compound, case, theory, remark, result
bulk InAs (F-43m) in which 1.56% of the arsenic sites are occupied by carbon (impurity density 2.8×10²⁰ cm⁻³), "charge-neutral periodic doping, cell fixed to the undoped r2SCAN+rVV10 lattice, dopant site symmetry -43m", r²SCAN, not checked against measurements, mean nearest-neighbour distance of carbon 2.233 Å; shift of C away from its nominal lattice site 0.00 Å; average nearest-neighbor distance of the replaced atom in the undoped crystal 2.634 Å
bulk InP (F-43m) in which 3.12% of the indium sites are occupied by carbon (impurity density 6.1×10²⁰ cm⁻³), "charge-neutral periodic doping, cell fixed to the undoped r2SCAN+rVV10 lattice, dopant site symmetry 3m", r²SCAN, "not checked against measurements; another form is close in energy, and other methods may prefer it", mean nearest-neighbour distance of carbon 2.174 Å; d_min(C–NN) 1.863 Å; longest first-neighbour distance around the carbon atom 3.106 Å; shift of C away from its nominal lattice site 0.73 Å; total magnetization per dopant atom 1 Bohr magnetons; average nearest-neighbor distance of the replaced atom in the undoped crystal 2.549 Å
"substitutional Si_(1−x)C_x (Fd-3m, x = 3.12%, [C] = 1.5×10²¹ cm⁻³)", "neutral dopants in a periodic supercell, lattice constants fixed at the undoped r2SCAN values, -43m site symmetry", r²SCAN, not checked against measurements, mean nearest-neighbour distance of carbon 2.027 Å; shift of C away from its nominal lattice site 0.00 Å; average nearest-neighbor distance of the replaced atom in the undoped crystal 2.357 Å
GaAs (F-43m) with C on 1.56% of the Ga sites (3.4×10²⁰ cm⁻³), "periodic array of neutral dopants, at the undoped r2SCAN lattice, site symmetry -43m", r²SCAN, not checked against measurements, mean nearest-neighbour distance of carbon 2.158 Å; shift of C away from its nominal lattice site 0.00 Å; average nearest-neighbor distance of the replaced atom in the undoped crystal 2.454 Å
bulk InAs (F-43m) in which 3.12% of the arsenic sites are occupied by carbon (impurity density 5.6×10²⁰ cm⁻³), "charge-neutral periodic doping, cell fixed to the undoped r2SCAN+rVV10 lattice, dopant site symmetry -43m", r²SCAN, not checked against measurements, mean nearest-neighbour distance of carbon 2.235 Å; shift of C away from its nominal lattice site 0.00 Å; average nearest-neighbor distance of the replaced atom in the undoped crystal 2.634 Å
"substitutional Ge_(1−x)C_x (Fd-3m, x = 3.12%, [C] = 1.4×10²¹ cm⁻³)", "neutral dopants in a periodic supercell, lattice constants fixed at the undoped r2SCAN values, -43m site symmetry", r²SCAN, not checked against measurements, mean nearest-neighbour distance of carbon 2.118 Å; shift of C away from its nominal lattice site 0.00 Å; average nearest-neighbor distance of the replaced atom in the undoped crystal 2.458 Å